{"formula": "CaYPt2", "sg": "P4/mmm", "xc": "DFT-LDA", "density of states within about 0.2 eV of the Fermi energy [states/eV per atom]": 0.435, "Fermi-surface average of v_F [10⁵ m/s]": 6.821}
{"formula": "ZnSe", "sg": "P42/mnm", "xc": "r2SCAN+D3(BJ)-ATM", "static k value": 9, "measured": "ZnSe (F-43m): static permittivity 9.2 (300 K)"}
{"formula": "ZrTiFe2", "sg": "P4/mmm", "xc": "PET-OMat-S (machine-learned potential)", "mean atomic volume [Å³ per atom]": 14}
{"formula": "Na2ThSb2", "sg": "P-3m1", "xc": "mTASK", "calculated direct band gap [eV]": 2.131}